First-principles data

Q: What does PBEsol ΔSCF on HSE06 geometries give for a Si atom (bonded to 4 Si at 2.35 to 2.44 Å; 1.0 Å into the Si from the interface) in a stack of SiO2 on Si(110) (model 2) (remark: atoms' shifts narrowly missed their lab check; one small model of the interface; the frozen core made Si's shifts 12% too large in test molecules)?
A: The Si 2p core-level shift with respect to the mean binding energy in the silicon interior is 0.12 eV, the ΔE$_B$(Si 2p, initial state) relative to the Si interior mean is 0.02 eV and the Si 2p binding-energy shift due to final-state effects (reference: average line inside the silicon) is 0.10 eV.

Task: estimate the PBEsol ΔSCF on r²SCAN geometries result for Si$_{\mathrm{i}}$ in c-Si (charge 0, atom: Si with 5 Si at 2.35 to 2.48 Å, bonded to the defect's own Si) (remark: such values missed their lab check; one k-point can split like atoms by about 0.3 eV; the frozen core may make Si's shifts 10 to 20% too large).
Answer: ΔE$_B$(Si 2p) relative to the perfect crystal 0.34 eV

Task: estimate the HSE06 ΔSCF result for a Si atom (bonded to 3 O at 1.62 to 1.68 Å and 1 C at 1.85 Å; 2.6 Å from the defect's centre; 0.9 Å into the amorphous SiO2 from the interface at the C face (000-1) of 4H-SiC) at an O vacancy (charge -1; spin moment 1 μB; 1.7 Å into the amorphous SiO2 from the interface at the C face (000-1) of 4H-SiC) in a stack of SiO2 on the polar faces of 4H-SiC (remark: atoms' shifts narrowly missed their lab check; one small model of the interface; the mean of any spin-split line; the frozen core made Si's shifts 12% too large in test molecules).
Answer: XPS binding-energy shift of Si 2p from the same atom's defect-free value -0.74 eV